We ran RPBE on S substituting for Si at the coincidence interface of C54 TiSi2(001) with Ti-terminated TiN(111) (one solute in every 1.38 nm², 7:19 surface cells coincident, 4.2° twist, TiN lattice strained by -3.1% and -3.6%, axes ordered from a (shortest) to c (longest)) (remark: the same calculation in r2SCAN missed its lab check; an idealized interface, with no sites tried inside the TiN; the host has moments that may be an artifact; the interface was relaxed in a higher electronic state; the conductor would break within itself first) and found that its Rice-Wang ΔW_sep per solute, solute retained on the cleaved TiSi2 surface (< 0 embrittling) is -0.59 eV.
We ran rev-vdW-DF2 on Cl substituting for Co at the coincidence interface of B20 CoSi(001) with two sheets of graphene (1 solute atom/0.77 nm², supercell matching 4:15 surface cells, rotation θ = 15°, ε(graphene) = 0.8%, -3%) (remark: the same calculation in r2SCAN missed its lab check; an idealized interface, with no sites tried inside the graphene; the interface was relaxed in a higher electronic state) and found that its Rice-Wang ΔW_sep per solute, solute retained on the cleaved CoSi surface (< 0 embrittling) is -1.53 eV.
When Cl substituting for Cu at the coincidence interface of Al-terminated θ-CuAl2(001) with TiN(001) (A = 0.72 nm² per solute, coincidence lattice of 1:4 surface meshes, azimuthal rotation 0°, TiN strained by 0.3% and 0.3%) is calculated with DFT (PBEsol) (remark: the same calculation in r2SCAN missed its lab check; an idealized interface, with no sites tried inside the TiN), the Rice-Wang ΔW_sep per solute, solute retained on the cleaved TiN surface (< 0 embrittling) is -2.09 eV.
When Ge at the Σ5 (310)[001] symmetric tilt grain boundary in fcc Cu (one solute atom per 0.81 nm²) is calculated with DFT (r2SCAN) (remark: only its sign was checked against measurements), the Rice-Wang embrittlement energy per solute atom, signed negative for embrittlers and positive for cohesion enhancers, solute at its lowest-energy site on either fracture surface is -0.60 eV and the areal change in separation energy caused by the solute, for the most favorable site on either fracture surface is -0.12 J m-2.
When W at the Rh(111)/TiN(111) coincidence interface with Ti-terminated TiN (A = 1.00 nm² per solute, coincidence lattice of 16:13 surface meshes, azimuthal rotation 13.9°, TiN strained by -0.4% and -0.4%) is calculated with RPBE (remark: the same calculation in r2SCAN missed its lab check; an idealized interface, with no sites tried inside the TiN; the conductor would break within itself first), the Rice-Wang ΔW_sep per solute, solute retained on the cleaved TiN surface (< 0 embrittling) is 3.56 eV.
When F in bcc W at the Σ = 3 symmetric tilt boundary, GB plane (111), rotation axis [1-10] (solute coverage of one atom per 0.70 nm²) is calculated with DFT (r2SCAN) (remark: only its sign was checked against measurements), the Rice-Wang embrittlement energy per solute atom, signed negative for embrittlers and positive for cohesion enhancers, solute at its lowest-energy site on either fracture surface is -3.76 eV and the areal change in separation energy caused by the solute, for the most favorable site on either fracture surface is -0.87 J m-2.
We ran DFT (r2SCAN) on substitutional C on the Si site at the Si-terminated CoSi2(111)/Ta-terminated WC-type TaN(0001) coincidence interface (A = 0.86 nm² per solute, coincidence lattice of 7:12 surface meshes, azimuthal rotation 10.9°, TaN strained by -2.2% and -2.2%) (remark: this method missed its lab check; an idealized interface, with no sites tried inside the TaN; the conductor would break within itself first) and found that its Rice-Wang ΔW_sep per solute, solute retained on the cleaved CoSi2 surface (< 0 embrittling) is 1.65 eV and its change in ideal work of separation per unit area on solute segregation, solute remaining on the CoSi2 surface is 0.31 J m-2.
We ran DFT (PBEsol) on indium at the coincidence-lattice interface of copper (111) with the tantalum-terminated (0001) face of WC-type TaN (A = 0.66 nm² per solute, coincidence lattice of 4:3 surface meshes, azimuthal rotation 30°, TaN strained by -0.6% and -0.6%) (remark: the same calculation in r2SCAN missed its lab check; an idealized interface, with no sites tried inside the TaN; the conductor would break within itself first) and found that its change in ideal work of separation per segregant atom, Rice-Wang thermodynamic model, segregant on the Cu fracture surface (negative if embrittling) is -1.13 eV.
We ran RPBE on S substituting for Al at the coincidence interface of Al-terminated θ-CuAl2(001) with Ti(0001) (solute coverage 1 atom per 1.08 nm², 3:15 coincidence cell, 15° rotation, Ti strained 0.1% and -3.6%) (remark: the same calculation in r2SCAN missed its lab check; an idealized interface, with no sites tried inside the Ti; the partner has distorted; a lower, rearranged form isn't counted; the interface was relaxed in a higher electronic state; the conductor would break within itself first) and found that its change in ideal work of separation per segregant atom, Rice-Wang thermodynamic model, segregant on the Ti fracture surface (negative if embrittling) is -1.69 eV.
We ran DFT (r2SCAN) on B at the Σ5 (310)[001] symmetric tilt grain boundary in fcc Ir (one solute atom per 0.94 nm²) (remark: only its sign was checked against measurements) and found that its Rice-Wang embrittlement energy per solute atom, signed negative for embrittlers and positive for cohesion enhancers, solute at its lowest-energy site on either fracture surface is -0.59 eV and its areal change in separation energy caused by the solute, for the most favorable site on either fracture surface is -0.10 J m-2.
We ran DFT (r2SCAN) on Al occupying a Co site at the coincidence-site-lattice Σ5 (310)[001] symmetric tilt boundary in fluorite CoSi2 (solute coverage of one atom per 0.89 nm²) (remark: not checked against measurements; the host has moments that may be an artifact; the fracture surfaces are metastable) and found that its Rice-Wang strengthening energy per solute atom (positive = strengthening, negative = embrittling), solute left at its as-cleaved site is -0.55 eV, its change in ideal work of separation per area, solute remaining where cleavage leaves it is -0.10 J m-2 and its energy to transfer the solute from a substitutional site in bulk CoSi2 to the free-surface site where cleavage leaves it is -2.79 eV.
We ran DFT (r2SCAN) on interstitial C at the Σ3 (112)[1-10] symmetric tilt grain boundary in CsCl-type RhAl (one solute atom per 0.87 nm²) (remark: not checked against measurements) and found that its Rice-Wang embrittlement energy per solute atom, signed negative for embrittlers and positive for cohesion enhancers, solute at its lowest-energy site on either fracture surface is -1.07 eV, its areal change in separation energy caused by the solute, for the most favorable site on either fracture surface is -0.20 J m-2 and its E(solute at its most stable site on either fracture surface) − E(solute on an interstitial site in bulk RhAl) is -3.12 eV.
We ran DFT (r2SCAN) on arsenic substituted for silicon at the (114)[1-10] symmetrical tilt grain boundary in C11b-structured MoSi2 (solute coverage of one atom per 0.81 nm²) (remark: not checked against measurements; the host has moments that may be an artifact; the fracture surfaces are metastable) and found that its Rice-Wang strengthening energy per solute atom (positive = strengthening, negative = embrittling), solute left at its as-cleaved site is -0.50 eV, its change in ideal work of separation per area, solute remaining where cleavage leaves it is -0.10 J m-2 and its energy to transfer the solute from a substitutional site in bulk MoSi2 to the free-surface site where cleavage leaves it is -1.08 eV.
When silicon at the coincidence-lattice interface of rhodium (111) with the tantalum-terminated (0001) face of WC-type TaN (A = 1.00 nm² per solute, coincidence lattice of 16:13 surface meshes, azimuthal rotation 13.9°, TaN strained by 1.5% and 1.5%) is calculated with DFT (r2SCAN) (remark: this method missed its lab check; an idealized interface, with no sites tried inside the TaN; the host has moments that may be an artifact; the conductor would break within itself first), the Rice-Wang ΔW_sep per solute, solute retained on the cleaved TaN surface (< 0 embrittling) is 0.55 eV and the change in ideal work of separation per unit area on solute segregation, solute remaining on the TaN surface is 0.09 J m-2.
When Sb substituting for Si at the (111) twin boundary in MnP-type NiSi (one solute atom per 1.14 nm²) is calculated with DFT (r2SCAN) (remark: not checked against measurements; the cut leaves faces that lie above the crystal's plain ones), the Rice-Wang strengthening energy per solute atom (positive = strengthening, negative = embrittling), solute left at its as-cleaved site is -1.53 eV, the change in ideal work of separation per area, solute remaining where cleavage leaves it is -0.21 J m-2 and the energy to transfer the solute from a substitutional site in bulk NiSi to the free-surface site where cleavage leaves it is -2.05 eV.
When Zn substituting for Al at the Σ5 (310)[001] symmetric tilt grain boundary in CsCl-type RuAl (one solute atom per 0.84 nm²) is calculated with DFT (PBEsol) (remark: not checked against measurements), the Rice-Wang embrittlement energy per solute atom, signed negative for embrittlers and positive for cohesion enhancers, solute at its lowest-energy site on either fracture surface is -0.06 eV.
We ran RPBE on Zn at the bcc Mo Σ3(110) twist grain boundary (solute coverage of one atom per 0.84 nm²) (remark: only its sign in r2SCAN was checked against measurements) and found that its Rice-Wang embrittlement energy per solute atom, signed negative for embrittlers and positive for cohesion enhancers, solute at its lowest-energy site on either fracture surface is -0.92 eV.
When interstitial C at the metastable form of the coincidence interface of Al-terminated θ-CuAl2(001) with N-terminated WC-type TaN(0001) (A = 1.08 nm² per solute, coincidence lattice of 3:15 surface meshes, azimuthal rotation 15°, TaN strained by 0.1% and -3.7%) is calculated with RPBE (remark: the same calculation in r2SCAN missed its lab check; an idealized interface, with no sites tried inside the TaN; the clean interface may be only metastable; a lower structure may exist; the fracture surfaces are metastable; a lower, rearranged form isn't counted; the conductor would break within itself first), the Rice-Wang ΔW_sep per solute, solute retained on the cleaved TaN surface (< 0 embrittling) is 0.38 eV.
When Sc at the Al(111)/TiN(111) coincidence interface with Ti-terminated TiN (A = 0.90 nm² per solute, coincidence lattice of 13:12 surface meshes, azimuthal rotation 16.1°, TiN strained by -1.7% and -1.7%) is calculated with DFT (PBEsol) (remark: the same calculation in r2SCAN missed its lab check; an idealized interface, with no sites tried inside the TiN; the fracture surfaces are metastable; the conductor would break within itself first), the change in ideal work of separation per segregant atom, Rice-Wang thermodynamic model, segregant on the Al fracture surface (negative if embrittling) is -0.35 eV.
We ran DFT (r2SCAN) on H at the coincidence interface of Mo(110) with β-Si3N4(0001) (one solute atom per 1.05 nm², matched at 15:2 surface cells, rotated by 19.5°, Si3N4 strained by 3.6% and 1.5%) (remark: this method missed its lab check; an idealized interface, with no sites tried inside the Si3N4; the fracture surfaces are metastable; may not be fully relaxed; includes a transfer of charge that parted faces wouldn't have) and found that its Rice-Wang ΔW_sep per solute, solute retained on the cleaved Si3N4 surface (< 0 embrittling) is -1.19 eV and its change in ideal work of separation per unit area on solute segregation, solute remaining on the Si3N4 surface is -0.18 J m-2.
We ran RPBE on Sn at the coincidence interface of Cu(111) with Ti(0001) (one solute atom per 0.66 nm², matched at 4:3 surface cells, rotated by 30°, Ti strained by -0.6% and -0.6%) (remark: the same calculation in r2SCAN missed its lab check; an idealized interface, with no sites tried inside the Ti; the conductor would break within itself first) and found that its change in ideal work of separation per segregant atom, Rice-Wang thermodynamic model, segregant on the Cu fracture surface (negative if embrittling) is -0.93 eV.
When interstitial O at the coincidence interface of Si-terminated CoSi2(111) with β-Si3N4(0001) (A = 0.49 nm² per solute, coincidence lattice of 4:1 surface meshes, azimuthal rotation 0°, Si3N4 strained by -1.2% and -1.2%) is calculated with RPBE (remark: the same calculation in r2SCAN missed its lab check; an idealized interface, with no sites tried inside the Si3N4; the fracture surfaces are metastable), the Rice-Wang ΔW_sep per solute, solute retained on the cleaved CoSi2 surface (< 0 embrittling) is 0.50 eV.
When Th at the coincidence interface of Ir(111) with Ti(0001) (one solute atom per 1.02 nm², matched at 16:13 surface cells, rotated by 13.9°, Ti strained by 2.7% and 2.7%) is calculated with RPBE (remark: the same calculation in r2SCAN missed its lab check; an idealized interface, with no sites tried inside the Ti; the interface's composition is only metastable; a lower structure may exist; the conductor would break within itself first), the change in ideal work of separation per segregant atom, Rice-Wang thermodynamic model, segregant on the Ti fracture surface (negative if embrittling) is 0.53 eV.
When Si substituting for Sc at the coincidence interface of Al3Sc(111) with Ru(0001) (one solute atom per 0.87 nm², matched at 3:13 surface cells, rotated by 16.1°, Ru strained by 2.7% and 2.7%) is calculated with RPBE (remark: the same calculation in r2SCAN missed its lab check; an idealized interface, with no sites tried inside the Ru; the conductor would break within itself first), the Rice-Wang ΔW_sep per solute, solute retained on the cleaved Al3Sc surface (< 0 embrittling) is 0.91 eV.